{"compound": "Sr2HfSnO6 (strontium hafnium tin oxide)", "space_group": "I4/m", "method": "SevenNet-l3i5 (machine-learned potential)", "remark": "doubtful: the cell and its end members may not have kept one structure", "alloy formation enthalpy from the I4/mcm parent compounds SrSnO3 and SrHfO3 [meV/atom]": -14.66}